First-principles data

Ba3NbSn2O9 in P-3m1 | hybrid DFT (HSE06) (remark: doubtful: it includes the strain energy of another functional's geometry) | energy of mixing ΔE_mix (reference states: BaSnO3 and BaNbO3, both in space group Pm-3m): 46.90 meV atom⁻¹